Simulation summary

Crystal, Case, Functional, Remark, "Energy of formation from CH4(g), H2O(g) and H2(g) [eV]", Change in E_ads with respect to the pristine surface (positive = less strongly bound) [eV]
CH3C(O)CHC(CH2)O adsorbed on Si-terminated IrSi(011) (axes b < a < c) precovered with 2.5 OH per nm², 1.57 nm² cell, rev-vdW-DF2, this method missed its lab check on clean surfaces, 3.54, 0.03